Calculated properties

When butyltrihydroxysilane adsorbed on amorphous Al2O3 surface bearing 7.2 OH groups per nm² (surface cell area 1.11 nm²) is calculated with r²SCAN+rVV10 (remark: one patch of a glass that a learned potential made; the slab has a lower form), the shortest oxygen–aluminum distance, from the molecule to the surface is 1.97 angstrom, the shortest hydrogen–oxygen distance, from the molecule to the surface is 1.73 angstrom, the shortest oxygen–hydrogen distance, from the molecule to the surface is 1.74 angstrom, the largest Si-O bond stretch on adsorption is 5 % and the q_Bader of the adsorbed molecule is -0.04 e.